{"formula": "ordered Mg0.5Zn0.5", "sg": "Pmma", "xc": "DFT-PBE", "remark": "doubtful: it includes the strain energy of another functional's geometry", "enthalpy of mixing ΔH_mix with respect to pure P63/mmc zinc and P63/mmc magnesium [meV/atom]": -79.39}